DFT results

Crystal  Space group  System  Functional  Result
Y$_3$CoTe(110) surface  P2$_1$/m  film thickness 10.4 Å  SG4  density of states N(E) averaged over approximately E$_F$ ± 0.2 eV 0.954 states/eV per atom
Cu6NbWTe8  P-4m2  neutral Cu vacancy (site 2 of 3), 32-atom cell  r²SCAN  mean outward NN displacement Δr around the defect -0.028 angstrom; maximum atomic displacement in the host lattice 0.044 angstrom